Within revPBE, the (100) surface of HInO2 in Pmn21 (8.2 Å film) (remark: doubtful: it includes the strain energy of another functional's geometry) is found to have an E<sub>surf</sub> of 1.09 J m⁻².
Within SevenNet-0 (machine-learned potential), Pb4Hf3ZrO12 in I4mm is found to have a maximum zone-centre phonon frequency ω<sub>max</sub> of the modelled cell of 764.0 cm⁻¹.
The neutral titanium vacancy (VTi) (next to 2 C and 4 N) in C1 N4 Ti5 in C2/m, #12 (30-atom cell, from the pure elements) was studied in r2SCAN, where its E<sub>f</sub> equals 4.28 eV.
Experimentally, bulk SnO2 (tetragonal, P42/mnm) has a band gap of 3.6 eV. A (001)-oriented surface of cassiterite (SnO<sub>2</sub>) (6.4 Å film) was studied in PBEsol, where its calculated band-gap energy equals 0.85 eV.
Within PBE, FeB-type TiSi(100) surface (12.9 Å film) is found to have a density of states within about 0.2 eV of the Fermi energy of 0.533 states/eV per atom.
Within PBE, a (11-20)-oriented surface of cesium sodium bromide Cs<sub>2</sub>NaBr<sub>3</sub> in P-3m1, #164 (9.5 Å film) is found to have an ionization potential (IP) of 5.51 eV.
Ge1 N2 O1 Si1(100) surface in P2<sub>1</sub>, #4 (14.3 Å film) was studied in r2SCAN, where its electron affinity χ equals 3.38 eV.
Within rev-vdW-DF2, a free-standing 2D crystal of Al1 Ge2 Sb1 Se5 in P3m1, #156 (1 layer) (remark: doubtful) is found to have an electron affinity χ of 5.11 eV.
Within HSE06, a (11-20)-oriented surface of calcium cadmium arsenide CaCd<sub>2</sub>As<sub>2</sub> in P-3m1, #164 (8.7 Å film) is found to have a calculated band-gap energy of 1.07 eV.
Within HSE06, ordered CaHf<sub>0.25</sub>Zr<sub>0.75</sub>Te<sub>3</sub> in P-1, #2 is found to have a calculated band-gap energy of 0.50 eV.
ordered Hf<sub>0.875</sub>Zr<sub>0.125</sub>Si in C2, #5 was studied in PBE, where its calculated band-gap energy equals 0.00 eV.
Within PBEsol, selenium-site antimony (SbSe) (next to 3 W) in tungsten tin selenide WSnSe<sub>4</sub> in P-6m2, #187 (25% Sb) (remark: doubtful: the average over energy may be far from the value at the Fermi level itself, and can even change the other way) is found to have a density of states within about 0.4 eV of the Fermi energy of 0.380 states/eV per atom.
ordered In<sub>0.125</sub>Ga<sub>0.125</sub>Al<sub>0.75</sub> in Immm, #71 was studied in PET-OMat-S (machine-learned potential), where its average volume per atom equals 18.2 Å³ per atom.
Within PBE, the (010) surface of HfTiSi2 in P21/m (7.4 Å film) is found to have a calculated band-gap energy of 0.00 eV.
B1 Ge2 V1(11-20) surface in P3m1, #156 (7.2 Å film) was studied in LDA (remark: doubtful: it includes the strain energy of another functional's geometry), where its E<sub>surf</sub> equals 0.50 J m⁻².
Within PET-OMAD-S (machine-learned potential), the (10-11) surface of BaCd2Sb2 in P-3m1 (3.7 Å film) is found to have an E<sub>surf</sub> of 0.37 J m⁻².
Al1 As1 P1 Tl1(010) surface in Pm, #6 (6.2 Å film) was studied in LDA, where its calculated band-gap energy equals 0.60 eV.
Within PBEsol, the Fe-Rh-Co compound Fe<sub>2</sub>RhCo in P4/mmm, #123 is found to have a compression modulus of 223 GPa.
As1 B3 Ga3 Sb5 in Cm, #8 was studied in r2SCAN (remark: doubtful: it includes the strain energy of another functional's geometry), where its enthalpy of formation equals 0.17 eV atom⁻¹.
Within PBEsol, a neutral Li vacancy in LiFeAs in P4/nmm (24-atom cell) is found to have a density of states within about 0.4 eV of the Fermi energy of 0.635 states/eV per atom, a spin polarization near the Fermi level of -34.12 %, a net μ<sub>spin</sub> per cell of 3.24 μB and a maximum site-projected spin moment of 0.802 μB.
The (10-10) surface of ReRu in P-3m1 (7.1 Å film) was studied in PBE, where its E<sub>vac</sub> − E<sub>F</sub> equals 4.73 eV.
The neutral lanthanum vacancy (VLa) in B2 C1 La1 Ni2 in I4/mmm, #139 (30-atom cell, from the pure elements) was studied in LAK (remark: doubtful: it includes the strain energy of another functional's geometry), where its E<sub>f</sub> equals 3.45 eV.
The (111) surface of Li3As in Pm-3m (6.8 Å film) was studied in RPBE, where its density of states within about 0.2 eV of the Fermi energy equals 0.390 states/eV per atom.
Within r2SCAN, Ba1 Ge1 Si1 in I4<sub>1</sub>md, #109 (remark: doubtful: it includes the strain energy of another functional's geometry) is found to have an enthalpy of formation of -0.44 eV atom⁻¹.
Within r2SCAN, Au substituting for Li in LiSb in P4/mmm (1 in 16) is found to have a lattice constant a of 3.181 Å, a c-axis length of 4.257 Å, an average distance from the dopant site to its 12 nearest neighbors of 3.091 Å and a volume change per atom of 0.421 %.
the titanium iridium oxide TiIrO<sub>4</sub> in Cmmm, #65 was studied in MACE-MPA-0 (machine-learned potential), where its average volume per atom equals 11.1 Å³ per atom.
A (11-20)-oriented surface of titanium niobium nitride TiNbN<sub>2</sub> in P-6m2, #187 (5.9 Å film) was studied in PBE, where its avg. NN distance r<sub>NN</sub> equals 2.051 Å, its film thickness (nucleus to nucleus) equals 4.251 Å and its shortest interatomic contact equals 1.961 Å.
Within PBE, the magnesium tin arsenide MgSnAs<sub>2</sub> in R3m, #160 is found to have an average volume per atom of 28.6 Å³ per atom.
Measurements on HfC (phase not stated) find a mean surface energy of 1.825 J/m² (1773 K, multiphase equilibrium). The (001) surface of rock-salt HfC in Fm-3m (4.7 Å film) was studied in PBE, where its E<sub>surf</sub> equals 1.84 J m⁻².
A (110)-oriented surface of potassium magnesium manganese fluoride K<sub>2</sub>MgMnF<sub>6</sub> in C2/m, #12 (6.2 Å film) was studied in PBE, where its electron affinity χ equals 1.69 eV.
the titanium palladium silicide TiPdSi<sub>2</sub> in Pmc2<sub>1</sub>, #26 was studied in PET-OMAD-S (machine-learned potential), where its lowest ω<sub>opt</sub>(Γ) (< 0 if imaginary) equals 92.13 cm⁻¹.
ordered Zr<sub>0.5</sub>Ti<sub>0.5</sub>O<sub>2</sub>(100) surface in Pmma, #51 (7.8 Å film) was studied in r²SCAN0, where its electron affinity χ equals 3.26 eV.